When H at the Σ5 (210)[001] symmetric tilt grain boundary in bcc Mo (1.13 solutes per nm² of boundary) is calculated with DFT (PBEsol) (remark: the same calculation in r2SCAN missed its lab check), the segregation energy from its most stable site in bulk Mo (negative if bound) (most stable site) is -0.93 eV.